{"compound": "titanium arsenide", "space_group": "No. 194", "method": "r2SCAN", "colour CIELAB (L*)": 73, "colour CIELAB (a*)": 1, "colour CIELAB (b*)": 2, "colour CIELAB (C*)": 3}
{"compound": "Cr2Ti3Nb(PO4)6", "space_group": "No. 1", "method": "r2SCAN+U", "mean Bader basin volume (Cr) [Å³]": 12.2, "mean Bader basin volume (Ti) [Å³]": 8.1, "mean Bader basin volume (Nb) [Å³]": 9.1, "mean Bader basin volume (P) [Å³]": 2.8, "mean Bader basin volume (O) [Å³]": 15.6}
{"compound": "Y3Zn9Ga2", "space_group": "No. 71", "method": "r2SCAN", "width of hyperbolic range [eV]": 0.00, "mean interband ε2 from 800 to 2500 nm": 44}
{"compound": "CaGa2Sb2", "space_group": "No. 194", "method": "r2SCAN+rVV10", "elastic constant (C11) [GPa]": 98.7, "elastic constant (C12) [GPa]": 31.4, "elastic constant (C13) [GPa]": 28.0, "elastic constant (C33) [GPa]": 84.2, "elastic constant (C44) [GPa]": 31.8}
{"compound": "Hg11Ga4As4Br16", "space_group": "No. 12", "method": "r2SCAN+rVV10", "formation energy [eV per atom]": -0.59}
{"compound": "Rb2HPO4", "space_group": "No. 4", "method": "r2SCAN+SOC", "r2SCAN gap with the coupling [eV]": 5.01}
{"compound": "La2Pt3AgGa4", "space_group": "No. 115", "method": "r2SCAN", "mean Bader basin volume (La) [Å³]": 21.6, "mean Bader basin volume (Pt) [Å³]": 25.4, "mean Bader basin volume (Ag) [Å³]": 19.9, "mean Bader basin volume (Ga) [Å³]": 14.9}
{"compound": "HfRuI6", "space_group": "No. 162", "method": "r2SCAN+rVV10", "formation energy [eV per atom]": -0.69}
{"compound": "ScHf2Pd3", "space_group": "No. 74", "method": "r2SCAN", "states at Fermi level with spin-orbit coupling [per eV per atom]": 0.79}
{"compound": "ThCu4Au", "space_group": "No. 216", "method": "r2SCAN", "mean Bader basin volume (Th) [Å³]": 19.7, "mean Bader basin volume (Cu) [Å³]": 13.1, "mean Bader basin volume (Au) [Å³]": 21.6}
{"compound": "ThPt2", "space_group": "No. 139", "method": "r2SCAN", "states at the Fermi level [per eV per atom]": 0.29}
{"compound": "ScHf2Al2", "space_group": "No. 127", "method": "r2SCAN", "mean Bader charge (Sc) [e]": 1.35, "mean Bader charge (Hf) [e]": 0.58, "mean Bader charge (Al) [e]": -1.26}
{"compound": "C16H14IN5", "space_group": "No. 4", "method": "r2SCAN+rVV10", "distance to the next valence band [eV]": 0.00}
{"compound": "CuCoBrCl3", "space_group": "P1", "method": "r2SCAN+U+rVV10", "net magnetic moment [μB per atom]": 0.67}
{"compound": "Ce3Ta2N6", "space_group": "No. 139", "method": "r2SCAN", "net spin moment (with spin-orbit coupling) [μB per formula unit]": 3.07}
{"compound": "YCo2GaC", "space_group": "No. 63", "method": "r2SCAN", "field gradient Vzz (Y) [×10²¹ V/m²]": -3.01, "field gradient's asymmetry (Y)": 0.26, "field gradient Vzz (Co) [×10²¹ V/m²]": 4.68, "field gradient's asymmetry (Co)": 0.64, "quadrupole coupling size (Co) [MHz]": 47.5, "highest NQR line (Co) [MHz]": 9.74}